Simulation summary

When the (001) surface of BaCaPt in P4/nmm (16.1 Å film) is calculated with r2SCAN+SOC, the density of states within about 0.2 eV of the Fermi level is 0.402 states/eV per atom. We ran DFT-PBEsol on orthorhombic HfW₂RuO₈(010) in Cmm2, #35 (slab thickness = 10.3 Å) and found that its density of states within about 0.2 eV of the Fermi level is 0.465 states/eV per atom. We ran DFT-HSE06 on beta-MoGe2 in I4/mmm and found that its density of states within about 0.2 eV of the Fermi level is 0.072 states/eV per atom. We ran LDA+SOC on rhombohedral CaPtAl₂ in R3m, #160 and found that its density of states within about 0.2 eV of the Fermi level is 0.423 states/eV per atom and its mean Fermi velocity is 6.490 10⁵ m/s. When monoclinic La₆BiSe₅(010) in C2/m, #12 (slab thickness = 6.5 Å) is calculated with DFT (LDA), the density of states within about 0.2 eV of the Fermi level is 0.561 states/eV per atom. We ran r2SCAN+SOC on the (110) surface of CsCl-type LaTl in Pm-3m (13.9 Å film) and found that its density of states within about 0.2 eV of the Fermi level is 0.948 states/eV per atom. We ran HSE12s on tetragonal LaGa₆(101) in P4/nbm, #125 (slab thickness = 11.8 Å) and found that its density of states within about 0.2 eV of the Fermi level is 0.252 states/eV per atom. We ran DFT (LDA) on a (001) thin film of YCoAl₂ (film thickness ~14 Å) and found that its density of states within about 0.2 eV of the Fermi level is 0.641 states/eV per atom. We ran BEEF-vdW on rhombohedral SrCa₂Mg₂Ga₂(112̄0) in R3̄m, #166 (slab thickness = 9.7 Å) and found that its density of states within about 0.2 eV of the Fermi level is 0.612 states/eV per atom. When cubic VGe(001) in P2₁3, #198 (slab thickness = 9.6 Å) is calculated with DFT-PBEsol, the density of states within about 0.2 eV of the Fermi level is 0.603 states/eV per atom. When hexagonal MnFeSi(101̄0) in P6̄2m, #189 (slab thickness = 21.8 Å) is calculated with DFT-HSE06, the density of states within about 0.2 eV of the Fermi level is 0.257 states/eV per atom, the spin polarisation near the Fermi level is -36.15 % and the largest spin moment on one atom is 3.840 μB. When orthorhombic NbW₂Mo₃(010) in Cmmm, #65 (slab thickness = 14.2 Å) is calculated with DFT-HSE06, the density of states within about 0.2 eV of the Fermi level is 0.773 states/eV per atom. We ran DFT-r2SCAN on hexagonal Hf₃O(112̄0) in P6₃22, #182 (slab thickness = 5.5 Å) and found that its density of states within about 0.2 eV of the Fermi level is 0.844 states/eV per atom. We ran HSEsol on a (112̄0) thin film of CaCu₂Al (roughly 10 Å in thickness, outermost Al sites occupied by Ga) and found that its density of states within about 0.2 eV of the Fermi level is 0.427 states/eV per atom. When orthorhombic RhCoCuAl₃ in Amm2, #38 is calculated with rev-vdW-DF2, the density of states within about 0.2 eV of the Fermi level is 0.515 states/eV per atom. When tetragonal TaMo(110) in I4/mmm, #139 (slab thickness = 8.0 Å) is calculated with r2SCAN+SOC, the density of states within about 0.2 eV of the Fermi level is 0.978 states/eV per atom. When tetragonal ordered Hf₀.₇₅Zr₀.₂₅C(110) in P4/mmm, #123 (slab thickness = 4.6 Å) is calculated with HISS, the density of states within about 0.2 eV of the Fermi level is 0.056 states/eV per atom. When the (101) surface of WNi4 in I4/m (11.9 Å film) is calculated with DFT-PBEsol, the density of states within about 0.2 eV of the Fermi level is 0.904 states/eV per atom. We ran DFT-HSE06 on a (100) film of ScAuAg (about 9 Å thick, with Pd for the outermost Ag) and found that its density of states within about 0.2 eV of the Fermi level is 0.572 states/eV per atom. We ran DFT-r2SCAN on monoclinic NiV₂S₄(010) in C2/m, #12 (slab thickness = 6.3 Å) and found that its density of states within about 0.2 eV of the Fermi level is 0.800 states/eV per atom. When a (100) film of WRh2Cu (about 8 Å thick ({110} on the underlying tetragonal axes), with Ni for the outermost Cu) is calculated with BEEF-vdW, the density of states within about 0.2 eV of the Fermi level is 1.120 states/eV per atom. When a (100) thin film of Zr₂Ge (roughly 10 Å in thickness, outermost Zr sites occupied by Sc) is calculated with DFT-HSE06, the density of states within about 0.2 eV of the Fermi level is 0.788 states/eV per atom. We ran DFT-r2SCAN on hexagonal TiNi₂(101̄0) in P6₃/mmc, #194 (slab thickness = 12.2 Å) and found that its density of states within about 0.2 eV of the Fermi level is 1.264 states/eV per atom. When orthorhombic Hf₃TiIn(001) in Cmcm, #63 (slab thickness = 6.5 Å) is calculated with DFT-HSE06, the density of states within about 0.2 eV of the Fermi level is 0.797 states/eV per atom.